formula, space group, case, theory, result
Ca2N, R-3m, "C substituting for N, 8.33% C", r2SCAN meta-GGA, density of states within about 0.4 eV of the Fermi level 0.310 states/eV per atom
MgCaO2, R-3m, "(10-10) surface, 4.6 Å film", DFT (PBE), ionization energy 3.05 eV